PBEsol on HSE06 geometries run on B1 MgO, Fe_{Mg} defect, charge +2, spin 2, about D4h symmetry, nucleus: Mg with 6 O at 2.05 to 2.16 Å, 3.01 Å from the atom with the most spin, mean of 8 alike finished: ²⁵Mg NQCC = 2.22 MHz, spin-up minus spin-down electron count in the atom's Voronoi cell = 0.002 electrons